Simulation summary

When a C dangling bond (backed by three Si) (charge 0; spin moment 1 μB; 0.9 Å into the 4H-SiC from the interface at the C face (000-1) of 4H-SiC; nearest its centre are C at 0.0 Å, Si at 1.9 Å and Si at 1.9 Å) in a stack of SiO2/4H-SiC (polar faces, model 4) is calculated with PBEsol on HSE06 geometries (remark: atoms' shifts narrowly missed their lab check; one small model of the interface), the defect-induced C 1s core-level binding-energy shift without final-state effects, for an individual atom 0.0 Å from the defect centre is 0.40 eV, the mean defect-induced chemical shift of the silicon 2p binding energy (initial state, 3 atoms at 1.9 Å from the defect centre) is -0.05 eV, the mean defect-induced chemical shift of the carbon 1s binding energy (initial state, 2 atoms at 2.9 Å from the defect centre) is 0.06 eV, the defect-induced Si 2p core-level binding-energy shift without final-state effects, for an individual atom 2.9 Å from the defect centre is 0.02 eV, the defect-induced C 1s core-level binding-energy shift without final-state effects, for an individual atom 3.0 Å from the defect centre is 0.02 eV and the mean defect-induced chemical shift of the carbon 1s binding energy (initial state, 6 atoms at 3.1 Å from the defect centre) is 0.00 eV.